Computed values

* CuPd3Fe [Cmcm]: WC density of states within about 0.2 eV of the Fermi level 0.552 states/eV per atom, spin polarisation near the Fermi level -43.61 %, largest spin moment on one atom 3.183 μB
* CoRu4Mo [P-6m2]: hybrid DFT (HSE06) density of states within about 0.2 eV of the Fermi level 0.746 states/eV per atom, spin polarisation near the Fermi level -11.38 %, largest spin moment on one atom 2.174 μB
* Sc5AsTe5(1 0 0) surface [C2/m], 18.1 Å film: r2SCAN+SOC density of states within about 0.2 eV of the Fermi level 0.528 states/eV per atom
* Mn3Rh, (111) film, about 8 Å thick, with Fe for the outermost Mn: hybrid DFT (HSE06) (remark: doubtful: the cells may be in different spin or electronic states, so their differences needn't come from the stated change) density of states within about 0.2 eV of the Fermi level 0.380 states/eV per atom